Calculated properties

hydroxylated α-Al2O3(0001) (15.3 bridging OH/nm²), surface Al atom (bonded to 6 O; 1.2 Å below the surface's top heavy atom; one of 7 alike) / HSE06 ΔSCF on r²SCAN+rVV10 geometries / core-level Al 2p3/2 binding-energy shift (relative to the substrate's own line): 0.29 eV